compound & space group & case & method & remark & result \\
\hline
Ge4S9(010) & Pca21 & - & r²SCAN+rVV10 & - & surface energy 0.5 J/m2 \\
VZn2Al & P4/mmm & - & r2SCAN meta-GGA & - & largest atomic moment 1.14 μB; magnetisation 0.00 T; size of the spin polarisation at Fermi level 0.00 %; lead of parallel spins over the best other order -11 meV per magnetic atom \\
SrMg4Zn & Pmma & - & r2SCAN meta-GGA & - & volume 26 Å³/atom \\
Dy2Tm3S6 & C2/m & - & r2SCAN meta-GGA & 4f moments left out & net magnetic moment 0.0 μB/atom \\
Al4Ho3Pt4 & Immm & - & r²SCAN+rVV10 & - & density 11.29 g/cm³; energy above competing phases 16 meV/atom; states at Fermi level 0.58 per eV per atom \\
Ag8Ga8MgS32Zn15 & I-4 & - & r²SCANh & - & formation energy -0.9 eV/atom \\
N4Sr4Zr & P-1 & neutral nitrogen monovacancy (V(N)) & r2SCAN meta-GGA & unsure & change of the net moment by a vacancy 0.00 μB \\
thenardite-type Cd2O4Si & - & - & r²SCAN+rVV10 & - & formation energy -2.1 eV/atom \\
Cd2SeTe & I-42d & - & r²SCAN+rVV10 & - & net magnetic moment 0.0 μB/atom \\
Al4As4SeZn & R3m & - & the study of doping limits (r²SCAN, against HSE06's band edges) & - & n-type doping limit below the conduction-band bottom 0.59 eV; p-type doping limit above the valence-band top 0.36 eV \\
CaFe2O4-type CaGa2O4(101) & - & atoms: as cut & band alignment in G0W0 (on r²SCAN's bands) & - & ionisation energy by G0W0 9.70 eV; electron affinity by G0W0 3.91 eV \\
Ag2CdS4Si(110) & Pmn21 & - & r2SCAN meta-GGA & - & surface energy 0.3 J/m2 \\
KCu2TaSe4 & Ama2 & - & r2SCAN meta-GGA & - & bulk modulus 23 GPa \\
Ba3La4O9 & R3 & yttrium interstitial (Y(i)) & the study of a defect (r²SCAN, against HSE06's band edges) & - & defect's formation energy in mid-gap, under the growth that favours it -1.91 eV; interstitial's formation energy in mid-gap, from its element -3.51 eV \\
AgAu2Cu(102) & P4/mmm & - & RPBE & - & adsorption energy of O by RPBE 1.57 eV; adsorption energy of OOH by RPBE 3.94 eV; adsorption energy of O less that of OOH by RPBE -2.36 eV \\
Al7Cu2Y3 & R-3m & - & r2SCAN meta-GGA & - & surface energy of the lowest termination of the easiest face 1.35 J/m² \\
BaFeSm2Te5(213) & I4/mcm & - & r2SCAN meta-GGA & may be polar & surface energy 0.4 J/m2 \\
LaNaSb & P63/mmc & - & r2SCAN meta-GGA & - & volume 30 Å³/atom \\
Sc4SeS2 & R-3m & (10-17) surface & the study of a molecule's splitting in DFT (r²SCAN, on a path from the gas that only a learned potential relaxed) & on (10−17) & barrier to splitting gaseous H2 in r2SCAN 0 eV \\
LaNi4Pt & Cmmm & (041) surface & r2SCAN meta-GGA & - & surface energy 1.9 J/m2 \\
AlB15Ni8O32 & P1 & - & r²SCAN+U & - & volume 8 Å³/atom \\
Ge2Pt3(110) & Cmcm & - & RPBE & - & adsorption energy of C by RPBE 3.63 eV \\
Ti2V2C3 & R-3m & - & r²SCAN+rVV10 & - & mean surface energy of the equilibrium shape 2.53 J/m²; share of the equilibrium shape on its main form of face 63 %; flatness of the equilibrium shape 1; elongation of the equilibrium shape 1.01; sphericity of the equilibrium shape 0.89; formation energy of a 5 nm particle -0.604 eV per atom \\
Heusler GeMnRh2 & - & - & r2SCAN meta-GGA & - & formation energy -0.6 eV/atom \\
rock-salt YS & Fm-3m & (100) surface & r2SCAN meta-GGA & - & work function 2.2 eV \\
BaCsI3(100) & Pnma & - & r²SCAN+rVV10 & - & surface energy 0.2 J/m2 \\
CoF3H & P21/c & - & r²SCAN+U & - & density 3.66 g/cm³; energy above competing phases 32 meV/atom \\
I6Rb4Sr(11-20) & R-3c & - & r²SCAN+rVV10 & - & ionization energy 5.8 eV \\
CuNiSe2 & P-1 & (10-1) surface & r2SCAN meta-GGA & - & work function 5.5 eV \\
C3V2Zr2 & C2/m & sulfur interstitial (S(i)) & r2SCAN meta-GGA & - & binding energy of one added S atom 0.08 eV; volume that one added S atom takes up 13.0 Å³; change of the cell's net moment with one S atom added 0.00 μB \\
ScSnTi & I4/mmm & - & r2SCAN meta-GGA & - & net magnetic moment 0.6 μB/atom \\
CdSc2Te4 & Fd-3m & - & HSE06 hybrid DFT & - & calculated band gap 0.5 eV \\